Simulation summary

When the Si-Si cleavage reaction between F⁻(aq) and the Si(SiH3)F2-SiH3 cluster model of silicon (explicit solvation by 2 further H2O, 1 mol dm⁻³ etchant, by an associative mechanism) is calculated with B3LYP-D4/C-PCM (remark: this method missed its lab check), the increase in Gibbs energy at 25 °C across the pair of points setting the barrier in ωB97M-V is 75.3 kJ/mol. We ran B3LYP-D4/C-PCM on cleavage of Si-O in Si(OH)3-OB(OH)2 (cluster model for borosilicate glass) by HF2⁻/NH4⁺ in aqueous media (explicit solvation by 3 extra waters, 1 molar etchant in preassociated form, associative channel) (remark: this method missed its lab check) and found that its increase in Gibbs energy at 25 °C across the pair of points setting the barrier in ωB97M-V is 38.8 kJ/mol. We ran B3LYP-D4/C-PCM on OH⁻-induced Si-O bond cleavage of the Si(CH2OH)(OH)2-OSiH3 cluster (low-k film or silane monolayer model) in aqueous solution (explicit solvation by 3 further H2O, 1 mol dm⁻³ etchant, by an associative mechanism) (remark: this method missed its lab check) and found that its increase in Gibbs energy at 25 °C across the pair of points setting the barrier in ωB97M-V is 64.1 kJ/mol. We ran B3LYP-D4/C-PCM on the aqueous cleavage of the Al-As bond of AlCl2(H2O)-AsH2 (a cluster model of AlAs) by HCl (3 further explicit waters, etchant at 1 mol/L, its parts already together, a path on which the metal first binds the new group) (remark: this method missed its lab check; the metal has fewer neighbors than in many solids, so may react far more easily than its film; the metal may hold too few waters; ωB97M-V's barriers on metals are below measured ones) and found that its increase in Gibbs energy at 25 °C across the pair of points setting the barrier in ωB97M-V is 44.2 kJ/mol. We ran B3LYP-D4/C-PCM on the aqueous etch step in which HF2⁻ breaks the Si-O bond of the Ga-silicate cluster SiF3-OGa(OH)2(H2O) (explicit solvation by 3 further H2O, 1 mol dm⁻³ etchant, by an associative mechanism) (remark: this method missed its lab check; the metal has fewer neighbors than in many solids, so may react far more easily than its film; the metal may hold too few waters; forms with a further bridge, which can be much lower, were left out) and found that its increase in Gibbs energy at 25 °C across the pair of points setting the barrier in ωB97M-V is 50.7 kJ/mol. We ran B3LYP-D4/C-PCM on OH⁻(aq) with N(CH3)4⁺(aq) cleaving the Si-Si bond of SiF2-Si on an edge of a ten-atom silicon cluster capped with H modelling a (100) surface (explicit solvation by 3 extra waters, 1 molar etchant in preassociated form, associative channel) (remark: this method missed its lab check; rough, as its top isn't a saddle) and found that its increase in Gibbs energy at 25 °C across the pair of points setting the barrier in ωB97M-V is 39.7 kJ/mol. We ran B3LYP-D4/C-PCM on H3O⁺-assisted hydrolysis of In(OH)2(H2O)–NHIn(OH)2(H2O) (a cluster mimicking InN) at the In–N bond in water (explicit solvation by 3 extra waters, 1 molar etchant, hydrolytic mechanism) (remark: this method missed its lab check; the metal has fewer neighbors than in many solids, so may react far more easily than its film; the metal may hold too few waters; ωB97M-V's barriers on metals are below measured ones; forms with a further bridge, which can be much lower, were left out) and found that its increase in Gibbs energy at 25 °C across the pair of points setting the barrier in ωB97M-V is 86.7 kJ/mol. When the reaction in which H2O2 oxidizes the Si-Si bond of the silicon model cluster Si(SiH3)(OH)2-SiH3 in water (explicit solvation by 4 extra waters, 1 molar etchant, oxidation in more than one elementary step) is calculated with B3LYP-D4/C-PCM (remark: this method missed its lab check), the increase in Gibbs energy at 25 °C across the pair of points setting the barrier in ωB97M-V is 81.0 kJ/mol. When the aqueous SiF3-OSiH3 + OH⁻ reaction (Si–O cleavage, SiO2 cluster model) (explicit solvation by 6 further H2O, 1 mol dm⁻³ etchant, by an associative mechanism) is calculated with B3LYP-D4/C-PCM (remark: this method missed its lab check), the increase in Gibbs energy at 25 °C across the pair of points setting the barrier in ωB97M-V is 50.6 kJ/mol. When H3PO4-mediated Si–N bond breaking with H3O⁺ participation in the Si(OH)3-NHSi(OH)3 cluster model of SiN_x in aqueous media (explicit solvation by 3 extra waters, 1 molar etchant in preassociated form, associative channel) is calculated with B3LYP-D4/C-PCM (remark: this method missed its lab check; ωB97M-V's Si-N barriers are far below those from measured etch rates), the increase in Gibbs energy at 25 °C across the pair of points setting the barrier in ωB97M-V is 31.8 kJ/mol. We ran B3LYP-D4/C-PCM on the aqueous oxidation of the Si-Si bond of Si(OH)3-SiH2BH3⁻ (a cluster model of boron-doped silicon) by H2O2 (oxidation in a single elementary step, 1 molar etchant, 3 more waters included explicitly) (remark: this method missed its lab check) and found that its increase in Gibbs energy at 25 °C across the pair of points setting the barrier in ωB97M-V is 107.9 kJ/mol. We ran B3LYP-D4/C-PCM on the aqueous cleavage of the Si-H bond of Si-H at a corner of a ten-atom cage cut from silicon and capped with H, as on a (111) face (a cluster model of silicon) by F⁻ with NH4⁺ (explicit solvation by 3 extra waters, 1 molar etchant in preassociated form, associative channel) (remark: this method missed its lab check) and found that its increase in Gibbs energy at 25 °C across the pair of points setting the barrier in ωB97M-V is 153.1 kJ/mol. We ran B3LYP-D4/C-PCM on the aqueous GaCl2(H2O)-OGa(OH)2(H2O) + HF reaction (Ga–O cleavage, Ga2O3 cluster model) (extra explicit waters: 3, etchant: 1 M, path: new group binds to the metal first) (remark: this method missed its lab check; the metal has fewer neighbors than in many solids, so may react far more easily than its film; the metal may hold too few waters; ωB97M-V's barriers on metals are below measured ones; forms with a further bridge, which can be much lower, were left out) and found that its increase in Gibbs energy at 25 °C across the pair of points setting the barrier in ωB97M-V is 36.0 kJ/mol. When the aqueous oxidation of the Si-Ge bond of Si(GeH3)2(OH)-GeH3 (a cluster model of SiGe) by peracetic acid with HF (3 further explicit waters, etchant at 1 mol/L, its parts already together, multistep oxidation) is calculated with B3LYP-D4/C-PCM (remark: this method missed its lab check; ωB97M-V's barriers for Ge and SiGe are far above those from measured etch rates), the increase in Gibbs energy at 25 °C across the pair of points setting the barrier in ωB97M-V is 73.0 kJ/mol. We ran B3LYP-D4/C-PCM on the aqueous oxidation of the Si-Si bond of Si(OH)-Si at a corner of a ten-atom cage cut from silicon and capped with H, as on a (111) face (a cluster model of silicon) by H2SO5 (3 extra waters included explicitly, relative to the preassociated etchant at 1 M, multistep oxidation path) (remark: this method missed its lab check) and found that its increase in Gibbs energy at 25 °C across the pair of points setting the barrier in ωB97M-V is 84.7 kJ/mol. When Si-O bond cleavage in SiF3-OH by H3PO4 in aqueous solution (explicit solvation by 3 further H2O, 1 mol dm⁻³ etchant, by an associative mechanism) is calculated with B3LYP-D4/C-PCM (remark: this method missed its lab check; rough, as its top isn't a saddle), the increase in Gibbs energy at 25 °C across the pair of points setting the barrier in ωB97M-V is 25.1 kJ/mol. When the aqueous cleavage of the Si-N bond of Si(NH2)2(OH)-NHSiH3 (a cluster model of silicon nitride) by H3PO4 (no further explicit waters, etchant at 1 mol/L, associative path) is calculated with B3LYP-D4/C-PCM (remark: this method missed its lab check; probably overstates the barrier, as another protonated group would leave first; ωB97M-V's Si-N barriers are far below those from measured etch rates), the increase in Gibbs energy at 25 °C across the pair of points setting the barrier in ωB97M-V is 38.6 kJ/mol. We ran B3LYP-D4/C-PCM on H3O⁺-assisted hydrolysis of Si(OSiH3)F2–OSiH3 (a cluster mimicking SiO2) at the Si–O bond in water (explicit solvation by 6 further H2O, 1 mol dm⁻³ etchant, by an associative mechanism) (remark: this method missed its lab check; probably too high, as the hydronium must stay beside the bond) and found that its increase in Gibbs energy at 25 °C across the pair of points setting the barrier in ωB97M-V is 59.4 kJ/mol. When the aqueous oxidation of the Ge-Ge bond of Ge(OH)3-GeH3 (a cluster model of germanium) by peracetic acid with HF (3 further explicit waters, etchant at 1 mol/L, its parts already together, multistep oxidation) is calculated with B3LYP-D4/C-PCM (remark: this method missed its lab check; ωB97M-V's barriers for Ge and SiGe are far above those from measured etch rates), the increase in Gibbs energy at 25 °C across the pair of points setting the barrier in ωB97M-V is 75.9 kJ/mol. We ran B3LYP-D4/C-PCM on water attack on cluster-modeled SiGe (Ge(OH)F2-SiH3) with Ge-Si bond rupture in aqueous solution (microsolvated by 3 additional waters, in pure water, associative channel) (remark: this method missed its lab check; ωB97M-V's barriers for Ge and SiGe are far above those from measured etch rates) and found that its increase in Gibbs energy at 25 °C across the pair of points setting the barrier in ωB97M-V is 201.7 kJ/mol. When the splitting of the silicon–hydrogen bond of Si(SiH3)3–H (a cluster mimicking silicon) by the F⁻ anion in water (no further explicit solvent waters, etchant at 1 M, associative pathway) is calculated with B3LYP-D4/C-PCM (remark: this method missed its lab check; rough, as its top isn't a saddle; with so few waters the barrier may be far off), the increase in Gibbs energy at 25 °C across the pair of points setting the barrier in ωB97M-V is 99.7 kJ/mol. When the breaking of the silicon–germanium bond of Si(GeH3)2(OH)-GeH3, a cluster mimicking SiGe, by the F⁻ anion with the NH4⁺ cation in water (explicit solvation by 3 extra waters, 1 molar etchant in preassociated form, associative channel) is calculated with B3LYP-D4/C-PCM (remark: this method missed its lab check; ωB97M-V's barriers for Ge and SiGe are far above those from measured etch rates), the increase in Gibbs energy at 25 °C across the pair of points setting the barrier in ωB97M-V is 65.5 kJ/mol. When the oxidation of the Ge–Si bond in Ge(OH)3-SiH3 (a cluster model of SiGe) by aqueous H2O2 in the presence of F⁻ (3 extra waters included explicitly, relative to the preassociated etchant at 1 M, multistep oxidation path) is calculated with B3LYP-D4/C-PCM (remark: this method missed its lab check; B3LYP-D4 and ωB97M-V disagree, so the saddle may be misplaced; ωB97M-V's barriers for Ge and SiGe are far above those from measured etch rates), the increase in Gibbs energy at 25 °C across the pair of points setting the barrier in ωB97M-V is 59.2 kJ/mol. We ran B3LYP-D4/C-PCM on water attack on cluster-modeled SiO2 (Si(OH)2F-OSiH3) with Si-O bond rupture in aqueous solution (microsolvated by 2 additional waters, in pure water, associative channel) (remark: this method missed its lab check) and found that its increase in Gibbs energy at 25 °C across the pair of points setting the barrier in ωB97M-V is 65.5 kJ/mol.